First-principles data

Compound & Space group & Case & Functional & Np Mössbauer shift δ (w.r.t. NpAl$_2$) [mm/s] \\
\hline
NpMn$_2$Ge$_2$ & I4/mmm & 237Np Mössbauer spectroscopy & DFT-r2SCAN & 18 \\